First-principles data

MACE-MPA-0 (machine-learned potential) predicts that GeC (R-3m) (+2.4% biaxial strain in the (0001) plane, other dimensions held) has a strain energy of 18.12 meV/atom and an average in-plane stress (σxx + σyy)/2 (tensile > 0) of 8.898 GPa.